Computed values

| Compound | Case | Method | Remark | Trap energy ET − EV for the +3/+2 transition, with respect to the a-InGaZnO4 valence band [eV] | CTL (+3/+2) depth below the a-InGaZnO4 CBM [eV] | Trap energy ET − EV for the +3/+2 transition, with respect to the a-SiO2 valence band [eV] | CTL (+3/+2) depth below the a-SiO2 CBM [eV] | Trap energy ET − EV for the +3/+1 transition, with respect to the a-InGaZnO4 valence band [eV] | CTL (+3/+1) depth below the a-InGaZnO4 CBM [eV] |
|---|---|---|---|---|---|---|---|---|---|
| B interstitial near the amorphous SiO2/amorphous InGaZnO4 interface | depth of 0.6 Å in amorphous SiO2 from interface 2, 3 O neighbor(s) in charge state +3, 3 O neighbor(s) in charge state +1 | HSE06 | one site in one model; one charge is only metastable; includes a wider rearrangement of the stack; the defect moves or rebonds away from this site; not converged with the cell's size; an unsure charge correction; this method missed its lab check | 4.85 | -2.23 | 5.97 | 1.50 | 3.23 | -0.61 |